Simulation summary

Task: estimate the rev-vdW-DF2//r²SCAN+rVV10 result for the reaction SiMe2(C2H4CF3)(NMe2) → SiMe2(C2H4CF3)* + NMe2* (SiMe2(C2H4CF3)(NMe2) = (dimethylamino)dimethyl(3,3,3-trifluoropropyl)silane) on amorphous HfO2 with 6.7 OH per nm² (1.19 nm² cell) (remark: not checked against measurements; one patch of a glass that a learned potential made; other bonds change too).
Answer: final-state energy with products adsorbed, relative to reactants at infinite separation -0.32 eV

Q: What does r²SCAN+rVV10 give for the reaction [C2H5S]* + Mo(CO)6 → [C2H5S]Mo(CO)5* + CO at a full inhibitor layer of diethyl sulfide (bound by Et2S → C2H5S* + C2H5*; 2.2 per nm²), less one molecule per cell, on bare TiN(100) slab (1.78 nm² surface unit cell) (remark: an unconfirmed saddle)?
A: The reacting Mo-S distance at the transition state is 3.11 Å and the reacting Mo-C distance at the transition state is 2.61 Å.

Q: What does transition-state theory on rev-vdW-DF2//r²SCAN+rVV10 give for dicarbonyl(cyclopentadienyl)(ethyl)ruthenium adsorbed on a full inhibitor layer of bis(dimethylamino)dimethylsilane (bound by SiMe2(NMe2)2 + H* → SiC4H12N* + C2H7N; 2.1 per nm²), less one molecule per cell, on amorphous SiO2 with 4.1 OH/nm² (1.45 nm² surface unit cell) (remark: not checked against measurements; one patch of a glass that a learned potential made; the reference layer relaxed to a lower form; the slab has a lower form; with estimated vibrations)?
A: The Arrhenius Ea for molecular desorption at 250 °C is 0.60 eV, the log10(k_des/s⁻¹) for molecular desorption at 150 °C is 10.7, the log10(k_des/s⁻¹) for molecular desorption at 250 °C is 12.1 and the log10(k_des/s⁻¹) for molecular desorption at 350 °C is 13.0.

Task: estimate the rev-vdW-DF2//r²SCAN+rVV10 result for the reaction HfCl4 → HfCl3* + Cl* at a full inhibitor layer of acetone (bound by acetone → C3H5O* + ½ H2; 4.7 per nm²), less one molecule per cell, on clean W(110) (1.48 nm² surface unit cell) (remark: not checked against measurements).
Answer: final-state energy with products adsorbed, relative to reactants at infinite separation -0.58 eV